First-principles data

PET-OMat-S (machine-learned potential) run on AgAlSeS in I2_12_12_1, orthorhombic (remark: doubtful: the cell and its end members may not have kept one structure) finished: alloy formation enthalpy from the I-42d parent compounds AgAlS2 and AgAlSe2 = 5.194 meV/atom